DFT results

We ran scalar-relativistic LDA on the K–K pair (neutral atoms, isolated) (spin treatment: unrestricted, state: lowest found) (remark: unlike r2SCAN's) and found that its net number of unpaired spins (0.2 Å apart) is 0.00 and its net number of unpaired spins (0.25 Å apart) is 0.00.

When an isolated neutral Mo–Cd atom pair (spin treatment: unrestricted, state: lowest found) is calculated with scalar-relativistic r2SCAN, the net number of unpaired spins (2.4 Å apart) is 6, the net number of unpaired spins (2.6 Å apart) is 6 and the net number of unpaired spins (2.8 Å apart) is 6.

When an isolated neutral Li–Re atom pair (spin treatment: unrestricted, state: lowest found) is calculated with scalar-relativistic r2SCAN (remark: spin-contaminated, so the true ground state's may differ), the net number of unpaired spins (0.9 Å apart) is 0.00, the net number of unpaired spins (1 Å apart) is 0.00, the net number of unpaired spins (1.4 Å apart) is 2 and the net number of unpaired spins (1.5 Å apart) is 2.

We ran scalar-relativistic r2SCAN on an isolated neutral Tl–Bi atom pair (spin treatment: unrestricted, state: lowest found) (remark: spin-contaminated, so the true ground state's may differ) and found that its net number of unpaired spins (0.45 Å apart) is 0.00.

We ran scalar-relativistic r2SCAN on an isolated neutral Cr–Hf atom pair (spin treatment: unrestricted, state: lowest found) (remark: spin-contaminated, so the true ground state's may differ) and found that its net number of unpaired spins (1.8 Å apart) is 2 and its net number of unpaired spins (2 Å apart) is 4.

We ran scalar-relativistic Hartree-Fock on an isolated pair of neutral Be and Zr atoms (lowest electronic state found, spin-unrestricted) (remark: unlike r2SCAN's) and found that its net number of unpaired spins (0.125 Å apart) is 4, its net number of unpaired spins (0.15 Å apart) is 4, its net number of unpaired spins (0.2 Å apart) is 4, its net number of unpaired spins (0.25 Å apart) is 4 and its net number of unpaired spins (1.6 Å apart) is 6.

We ran scalar-relativistic r2SCAN on an isolated neutral F–Re atom pair (spin treatment: unrestricted, state: lowest found) and found that its net number of unpaired spins (1.1 Å apart) is 0.00, its net number of unpaired spins (1.2 Å apart) is 0.00, its net number of unpaired spins (1.3 Å apart) is 0.00, its net number of unpaired spins (1.4 Å apart) is 2, its net number of unpaired spins (1.5 Å apart) is 4 and its net number of unpaired spins (1.6 Å apart) is 4.

When an isolated neutral V–Rb atom pair (spin treatment: unrestricted, state: lowest found) is calculated with scalar-relativistic LDA (remark: unlike r2SCAN's), the net number of unpaired spins (2 Å apart) is 4, the net number of unpaired spins (2.2 Å apart) is 4 and the net number of unpaired spins (2.4 Å apart) is 4.

We ran scalar-relativistic r2SCAN on an isolated neutral K–In atom pair (spin treatment: unrestricted, state: lowest found) and found that its net number of unpaired spins (0.6 Å apart) is 2, its net number of unpaired spins (0.7 Å apart) is 2, its net number of unpaired spins (0.8 Å apart) is 2, its net number of unpaired spins (0.9 Å apart) is 2, its net number of unpaired spins (1 Å apart) is 2 and its net number of unpaired spins (1.1 Å apart) is 2.

We ran scalar-relativistic MP2 on an isolated neutral Na–Sb atom pair (spin treatment: unrestricted, state: lowest found) (remark: unlike r2SCAN's) and found that its net number of unpaired spins (0.3 Å apart) is 0.00 and its net number of unpaired spins (1.6 Å apart) is 0.00.

We ran scalar-relativistic r2SCAN on an isolated neutral In–Hg atom pair (spin treatment: unrestricted, state: lowest found) and found that its net number of unpaired spins (1 Å apart) is 1, its net number of unpaired spins (1.1 Å apart) is 1, its net number of unpaired spins (1.2 Å apart) is 3, its net number of unpaired spins (1.3 Å apart) is 3, its net number of unpaired spins (1.4 Å apart) is 3 and its net number of unpaired spins (1.5 Å apart) is 1.

We ran scalar-relativistic r2SCAN on an isolated neutral Co–Cs atom pair (spin treatment: unrestricted, state: lowest found) and found that its net number of unpaired spins (0.3 Å apart) is 2, its net number of unpaired spins (0.35 Å apart) is 2, its net number of unpaired spins (0.45 Å apart) is 2, its net number of unpaired spins (0.6 Å apart) is 2, its net number of unpaired spins (0.7 Å apart) is 0.00 and its net number of unpaired spins (0.8 Å apart) is 0.00.

When an isolated pair of neutral Ga and Lu atoms (lowest electronic state found, spin-unrestricted) is calculated with scalar-relativistic r2SCAN, the net number of unpaired spins (0.9 Å apart) is 2, the net number of unpaired spins (1 Å apart) is 0.00, the net number of unpaired spins (1.1 Å apart) is 0.00, the net number of unpaired spins (1.2 Å apart) is 0.00, the net number of unpaired spins (1.3 Å apart) is 0.00 and the net number of unpaired spins (1.4 Å apart) is 0.00.

We ran scalar-relativistic ωB97M-V on an isolated neutral Br–Au atom pair (spin treatment: unrestricted, state: lowest found) (remark: unlike r2SCAN's) and found that its net number of unpaired spins (0.35 Å apart) is 2.

We ran scalar-relativistic LDA on an isolated neutral Zr–Lu atom pair (spin treatment: unrestricted, state: lowest found) (remark: unlike r2SCAN's) and found that its net number of unpaired spins (1.6 Å apart) is 1, its net number of unpaired spins (2.2 Å apart) is 1 and its net number of unpaired spins (2.4 Å apart) is 1.

We ran scalar-relativistic r2SCAN on an isolated neutral Co–Lu atom pair (spin treatment: unrestricted, state: lowest found) (remark: spin-contaminated, so the true ground state's may differ) and found that its net number of unpaired spins (0.3 Å apart) is 0.00, its net number of unpaired spins (0.8 Å apart) is 0.00 and its net number of unpaired spins (1.3 Å apart) is 0.00.

We ran scalar-relativistic Hartree-Fock on an isolated neutral Ge–Ag atom pair (spin treatment: unrestricted, state: lowest found) (remark: unlike r2SCAN's) and found that its net number of unpaired spins (1.6 Å apart) is 3, its net number of unpaired spins (1.8 Å apart) is 3, its net number of unpaired spins (2 Å apart) is 3 and its net number of unpaired spins (2.2 Å apart) is 3.

We ran scalar-relativistic r2SCAN on an isolated neutral Ca–I atom pair (spin treatment: unrestricted, state: lowest found) and found that its net number of unpaired spins (1.2 Å apart) is 3, its net number of unpaired spins (1.3 Å apart) is 1, its net number of unpaired spins (1.4 Å apart) is 1, its net number of unpaired spins (1.5 Å apart) is 1, its net number of unpaired spins (1.6 Å apart) is 1 and its net number of unpaired spins (1.8 Å apart) is 1.

We ran scalar-relativistic LDA on an isolated neutral Sc–Rb atom pair (spin treatment: unrestricted, state: lowest found) (remark: unlike r2SCAN's) and found that its net number of unpaired spins (0.9 Å apart) is 2, its net number of unpaired spins (1.1 Å apart) is 4 and its net number of unpaired spins (1.2 Å apart) is 2.

When an isolated neutral Be–Sr atom pair (spin treatment: unrestricted, state: lowest found) is calculated with scalar-relativistic Hartree-Fock (remark: unlike r2SCAN's), the net number of unpaired spins (0.35 Å apart) is 4.

We ran scalar-relativistic ωB97M-V on an isolated neutral As–Pd atom pair (spin treatment: unrestricted, state: lowest found) (remark: unlike r2SCAN's) and found that its net number of unpaired spins (1.6 Å apart) is 3 and its net number of unpaired spins (1.8 Å apart) is 3.

When an isolated pair of neutral Pd and Sn atoms (lowest electronic state found, spin-unrestricted) is calculated with scalar-relativistic r2SCAN, the net number of unpaired spins (0.9 Å apart) is 2, the net number of unpaired spins (1 Å apart) is 2, the net number of unpaired spins (1.1 Å apart) is 2, the net number of unpaired spins (1.2 Å apart) is 2, the net number of unpaired spins (1.3 Å apart) is 2 and the net number of unpaired spins (1.4 Å apart) is 2.

We ran scalar-relativistic r2SCAN on an isolated neutral Te–La atom pair (spin treatment: unrestricted, state: lowest found) (remark: spin-contaminated, so the true ground state's may differ) and found that its net number of unpaired spins (0.9 Å apart) is 3.

We ran scalar-relativistic PBE0 on an isolated neutral Na–Mn atom pair (spin treatment: unrestricted, state: lowest found) (remark: unlike r2SCAN's) and found that its net number of unpaired spins (2.4 Å apart) is 6.

When an isolated neutral Li–Ru atom pair (spin treatment: unrestricted, state: lowest found) is calculated with scalar-relativistic r2SCAN, the net number of unpaired spins (0.35 Å apart) is 1, the net number of unpaired spins (0.4 Å apart) is 1, the net number of unpaired spins (0.45 Å apart) is 1, the net number of unpaired spins (0.5 Å apart) is 1, the net number of unpaired spins (0.6 Å apart) is 1 and the net number of unpaired spins (0.7 Å apart) is 1.

When an isolated neutral Zn–Hf atom pair (spin treatment: unrestricted, state: lowest found) is calculated with scalar-relativistic LDA (remark: unlike r2SCAN's), the net number of unpaired spins (1.8 Å apart) is 2 and the net number of unpaired spins (2 Å apart) is 2.

When an isolated neutral S–Tc atom pair (spin treatment: unrestricted, state: lowest found) is calculated with scalar-relativistic MP2 (remark: unlike r2SCAN's), the net number of unpaired spins (0.9 Å apart) is 1 and the net number of unpaired spins (1.6 Å apart) is 1.

We ran scalar-relativistic r2SCAN on an isolated pair of neutral Ta and W atoms (lowest electronic state found, spin-unrestricted) and found that its net number of unpaired spins (0.6 Å apart) is 1, its net number of unpaired spins (0.7 Å apart) is 1, its net number of unpaired spins (0.8 Å apart) is 1, its net number of unpaired spins (0.9 Å apart) is 1, its net number of unpaired spins (1 Å apart) is 1 and its net number of unpaired spins (1.1 Å apart) is 1.

We ran scalar-relativistic r2SCAN on an isolated neutral Co–Se atom pair (spin treatment: unrestricted, state: lowest found) and found that its net number of unpaired spins (2 Å apart) is 3.

When an isolated pair of neutral H and Re atoms (lowest electronic state found, spin-unrestricted) is calculated with scalar-relativistic r2SCAN, the net number of unpaired spins (0.7 Å apart) is 4, the net number of unpaired spins (0.8 Å apart) is 4, the net number of unpaired spins (0.9 Å apart) is 4, the net number of unpaired spins (1 Å apart) is 4, the net number of unpaired spins (1.1 Å apart) is 4 and the net number of unpaired spins (1.2 Å apart) is 4.

We ran scalar-relativistic CCSD(T) on an isolated neutral Cu–I atom pair (spin treatment: unrestricted, state: lowest found) (remark: unlike r2SCAN's) and found that its net number of unpaired spins (0.6 Å apart) is 0.00.

When an isolated pair of neutral P and S atoms (lowest electronic state found, spin-unrestricted) is calculated with scalar-relativistic MP2 (remark: unlike r2SCAN's), the net number of unpaired spins (0.5 Å apart) is 1.